| compound | space group | system | functional | remark | energy of substitution [eV] |
|---|---|---|---|---|---|
| As₂BaO₈Pt | C2/m | Sb_As, 1 of 6 replaced | PBEsol | doubtful: two programs disagree under PBEsol | 0.90 |
| L12 FePd₃ | - | Bi_Fe, 1 of 8 replaced | r2SCAN+rVV10 | doubtful: it includes the strain energy of another functional's geometry | -0.14 |
| Ga5Al2Sb7 | Cm | In substituting for Ga (site 5 of 5), 1 in 15 | TM | doubtful: it includes the strain energy of another functional's geometry | 0.17 |
| 6R-tantalum(IV) selenide | R3m | Pb_Ta (site 2 of 2), 1 of 8 replaced | LDA | doubtful: it includes the strain energy of another functional's geometry | 4.00 |